MgZn3Se4 in P-43m, Sc at the Mg position, ordered phase of the alloy | DD-RSH-CAM | shortest Sc–Se bond length, q = +1 2.56 angstrom | off-center displacement of Sc (charge state +1) 0.01 angstrom | shortest Sc–Se bond length, q = 0 2.62 angstrom | off-center displacement of Sc (charge state 0) 0.01 angstrom